compound	case	theory	remark	F 1s BE (vs. E_vac of the adsorbate-free surface, one-point calibration to experiment) [eV]
(001) facet of monoclinic-phase HfO₂, fluorinated to 7.6 bridging F per nm²	F atom (bonded to 3 Hf of the surface) of reacted F2 (split into 2 × F (on Hf)), coverage 0.95 × 10¹⁴ cm⁻²	PBEsol ΔSCF on r2SCAN+rVV10 geometries	its lab check passed, but had no case like this; one of several forms of this termination; the surface is metastable, as it has a lower form; other products may be lower	691.42